[SevenNet-0 (machine-learned potential)] hexagonal Zr4ZnSiC2 (P-6m2, #187): E_f = -0.7 eV atom⁻¹
[TPSS] CSi11 (P-4m2) (remark: doubtful: it includes the strain energy of another functional's geometry): E_f = 0.1 eV atom⁻¹